Simulation summary

crystal	functional	remark	interface separation energy [J/m²]
P4/nmm PaAs2(001) on Pm-3m ScF3(100)	r²SCAN+rVV10	this method failed a lab check: work of separation	0.841